DFT results

r2SCAN+rVV10 gives the added Ni atom (originally bonded to 4 Cl) carrying 1 H (the surface has 1 Cl fewer) on NiCl2(10-14) with one added NiCl2 unit (1.44 nm² cell) (remark: another spin state is close in energy) a Bader charge of the Ni atom of 0.83 e, an outward displacement of the Ni atom of 0.05 Å, a length of the Ni atom's shortest bond to the surface of 2.37 Å and a number of the Ni atom's remaining bonds to the surface of 2.